Computed values

* alpha-quartz SiO2 in P3221, interstitial Cu, charge 0, spin 1/2, about C2 symmetry, nucleus: Cu with 2 O at 2.15 to 2.16 Å and 1 Si at 2.33 Å, part of the defect and with the most spin: PBEsol on HSE06 geometries (remark: transition-metal guests' couplings missed their lab check; this charge is never the stable one; much of the isotropic part may be the PAW potential's error; the orbital term is left out, and may be large) isotropic hyperfine coupling constant a_iso for ⁶³Cu 4013 MHz
* monoclinic HfO2 in P21/c, Cu on Hf's site, charge -1, spin 1, about C1 symmetry, nucleus: Cu with 6 O at 1.92 to 2.31 Å, part of the defect and with the most spin: PBEsol on HSE06 geometries (remark: transition-metal guests' couplings missed their lab check; the ground state is unsure; much of the isotropic part may be the PAW potential's error; the orbital term is left out, and may be large) isotropic hyperfine coupling constant a_iso for ⁶³Cu -178 MHz
* silicon (Si), substitutional Cu, charge +1, spin 1, about C3v symmetry, nucleus: Cu with 4 Si at 2.35 to 2.42 Å, part of the defect and with the most spin: HSE06 (remark: transition-metal guests' couplings missed their lab check; the ground state is unsure; much of the isotropic part may be the PAW potential's error; the orbital term is left out, and may be large) isotropic hyperfine coupling constant a_iso for ⁶³Cu -55.5 MHz
* anatase titanium dioxide in I41/amd, Cu-for-Ti substitution, charge -2, spin 1/2, about C2v symmetry, nucleus: Cu with 6 O at 1.95 to 2.32 Å, part of the defect and with the most spin: PBEsol on HSE06 geometries (remark: transition-metal guests' couplings missed their lab check; much of the isotropic part may be the PAW potential's error; the orbital term is left out, and may be large) isotropic hyperfine coupling constant a_iso for ⁶³Cu -184 MHz
* monoclinic zirconia, Cu-for-Zr substitution, charge -2, spin 1/2, about C1 symmetry, nucleus: Cu with 4 O at 1.91 to 2.10 Å, part of the defect and with the most spin: r2SCAN on HSE06 geometries (remark: transition-metal guests' couplings missed their lab check; much of the isotropic part may be the PAW potential's error; the orbital term is left out, and may be large) isotropic hyperfine coupling constant a_iso for ⁶³Cu -299 MHz
* 4H-silicon carbide in P63mc, Cu-for-Si substitution, 4H polytype, charge +1, spin 1, on the hexagonal site of Si, about C1 symmetry, nucleus: Cu with 4 C at 2.00 to 2.02 Å, part of the defect, 2.01 Å from the atom with the most spin: r2SCAN on HSE06 geometries (remark: transition-metal guests' couplings missed their lab check; much of the isotropic part may be the PAW potential's error; the orbital term is left out, and may be large) isotropic hyperfine coupling constant a_iso for ⁶³Cu -135 MHz
* C in Fd-3m, Cu on C's site, charge -1, spin 1, about C2v symmetry, nucleus: Cu with 8 C at 1.76 to 2.49 Å, part of the defect and with the most spin: PBEsol on HSE06 geometries (remark: transition-metal guests' couplings missed their lab check; much of the isotropic part may be the PAW potential's error; the orbital term is left out, and may be large) isotropic hyperfine coupling constant a_iso for ⁶³Cu -20.8 MHz
* gallium nitride (GaN), Cu-for-Ga substitution, charge -1, spin 1/2, about Cs symmetry, nucleus: Cu with 4 N at 1.96 to 2.05 Å, part of the defect and with the most spin: r2SCAN on HSE06 geometries (remark: transition-metal guests' couplings missed their lab check; much of the isotropic part may be the PAW potential's error; the orbital term is left out, and may be large) isotropic hyperfine coupling constant a_iso for ⁶³Cu -180 MHz